DFT results

a trivalent silicon defect (neighbors: 2 Ge + 1 O) near the interface of Si-lattice-matched strained Si0.75Ge0.25(001) with a HfO2-on-SiO2 dielectric (0.4 Å into the Si0.75Ge0.25 from interface 4, the lower (001) face of Si0.75Ge0.25 against SiO2, total charge 0, reaction: among the atoms of Si-H + HCl, a step that breaks Si-H, O-H and Hf-Cl and forms Si-Cl and H-H) was studied in HISS (remark: one path at one site in one model; not checked against measurements), where its EIS − [E(neutral passivated site) + E(HCl, gas)] equals -1.59 eV and its ΔE_rxn (separated reactants → separated products) equals -0.72 eV.
Within r2SCAN+rVV10, a Si dangling bond (backed by two Si and one O) near the interface of HfO2/SiO2 on Si(001) (0.6 Å into the Si from interface 1, the upper (001) face of Si against SiO2, total charge 0, reaction: Si-H + HCl → Si-Cl + H2) (remark: one path at one site in one model; not checked against measurements) is found to have an EIS − [E(neutral passivated site) + E(HCl, gas)] of -1.00 eV, a transition-state energy relative to the isolated neutral passivated site and gas-phase HCl of 1.60 eV and a ΔE_rxn (separated reactants → separated products) of -0.71 eV.